Calculated properties

- amorphous Ta3N5, one Ar atom: PBE0-D3(BJ) on r2SCAN+rVV10 geometries (remark: not checked against measurements; a learned potential made the glass; in some cells a lower path may be missing, or what the saddle joins is unconfirmed, or the barrier is only a lower bound for its path) median of ETS − E_gas for permeation over 5 cells (TS: highest point of the easiest path through the glass, gas: free-gas reference state) 5.53 eV
- Ni(CH2CHCH2)2 adsorbed on Ni-terminated δ-Ni2Si(100) (axes b < a < c) precovered with 4.8 I per nm², 1.05 nm² surface supercell: RPBE//rev-vdW-DF2 (remark: the same calculation in rev-vdW-DF2 missed its lab check on clean surfaces; close to its periodic image, so may depend on the cell's size; it binds differently on the clean surface) coverage-induced change in adsorption energy from the clean surface (positive if weaker) 2.59 eV
- alpha-aluminum oxide, pair made of Y at the Al position and a vacancy on the O sublattice, in the q = +2 charge state: DFT (r2SCAN) (remark: such values missed their lab check) O 1s initial-state CLS (binding-energy scale, perfect-crystal reference) of one atom at a distance of 3.1 Å from the defect centre 0.42 eV, O 1s initial-state CLS (binding-energy scale, perfect-crystal reference) of one atom at a distance of 3.2 Å from the defect centre 1.19 eV, initial-state O 1s ΔBE referenced to the defect-free host (1 atom, distance to defect center 3.6 Å, algebraic minimum over 2 nonequivalent sites at that distance) 0.31 eV, initial-state ΔEB(O 1s) w.r.t. perfect crystal (one atom at r = 3.6 Å from defect center, higher-valued of 2 site types at this r) 1.01 eV, initial-state O 1s ΔBE referenced to the defect-free host (1 atom, distance to defect center 3.7 Å, algebraic minimum over 2 nonequivalent sites at that distance) 1.06 eV, initial-state ΔEB(O 1s) w.r.t. perfect crystal (one atom at r = 3.7 Å from defect center, higher-valued of 2 site types at this r) 1.14 eV
- (100)-oriented silicon (2×1 surface, 1 NH2 + 1 H on each dimer, all NH2 on one side of the dimer row), etch step (*Si)2(*SiH)Si(NH2) + HCl(g) → (*Si)2(*SiH)SiCl + NH3(g) (HCl replacing NH2), 1.18 nm² supercell: HSE06-D3(BJ)//r2SCAN+rVV10 (remark: not checked against measurements; a proton is already shared or passed in the adsorbed state) E_ads of the reactant (negative if bound) -0.90 eV
- quartz (silica) in P3_221, pair made of Ge at the Si position and S at the O position, charge -1, spin 1/2, about C1 symmetry, nucleus: O with 1 Si at 1.59 Å and 1 Ge at 1.84 Å, 1.84 Å from the atom with the most spin: hybrid DFT (HSE06) (remark: a lower, rearranged state exists) isotropic hyperfine parameter a for ¹⁷O -126 MHz, anisotropic ¹⁷O hyperfine coupling constant b (A∥ = a + 2b) -24.1 MHz, ¹⁷O NQCC -4.51 MHz, EFG asymmetry (Vxx − Vyy)/Vzz 0.82, Voronoi spin population of the atom 0.150 electrons, s-orbital spin population in the atom's PAW sphere 0.014 electrons
- platinum interstitial in amorphous Ta50C25N25, initially placed in the largest voids and relaxed, averaged over sites: PBEsol on r2SCAN geometries (remark: the same calculation in r2SCAN missed its lab check; a learned potential made the glass; other atoms move most in some hops; the glass settled further at some sites; single hops understate the barrier to diffusion) activation energy of the lowest-barrier elementary jump 1.63 eV
- amorphous Ga-Zn-O with Ga:Zn = 1:5, Zn atom (bonded to 4 O; 3.24 Å from the defect) at an O vacancy (charge +2; the missing O was bonded to 1 Ga and 2 Zn; nearest metals Ga at 2.4 Å, Zn at 2.7 Å, Zn at 2.7 Å, Zn at 2.7 Å and Zn at 2.8 Å): DFT (r2SCAN) (remark: such values missed their lab check; a learned potential made the glass) ⁶⁷Zn quadrupolar coupling constant C_Q -9.6 MHz, electric-field-gradient (EFG) asymmetry η 0.67
- pristine (10-10)-oriented slab of wurtzite-phase ZnO, surface Zn atom (bonded to H and 3 O; 0.3 Å above the adsorbate-free surface's top heavy atom) beside reacted GeH4 (split into GeH3 (on O) and H (on Zn)), adsorption density 0.75 nm⁻²: PBEsol ΔSCF on r2SCAN+rVV10 geometries (remark: its lab check passed, but had no case like this; other products may be lower) XPS chemical shift of Zn 2p3/2 from the substrate component 0.42 eV